[HISS] a C dangling bond (backed by three Si) near the interface of SiO2 on the polar faces of 4H-SiC, 0.9 Å into the 4H-SiC from interface 2, the C face, (000-1), of 4H-SiC against SiO2 (remark: one site in one model; one charge is only metastable; the same calculation in HSE06 failed its lab check): +1/0 trap level above the valence band edge of 4H-SiC = -0.06 eV
[DFT (r2SCAN)] O vacancy near the Al2O3/4H-SiC(0001) interface, 4H-SiC(000-1)/a-Al2O3, C face, interface 2, 1.8 Å into a-Al2O3, site coordinated by 3 Al (remark: one site in one model; the glass itself may hold the carrier; the same calculation in HSE06 missed its lab check): +1/0 trap level above the valence band edge of 4H-SiC = 0.75 eV, 0/-1 trap level above the valence band edge of 4H-SiC = 1.99 eV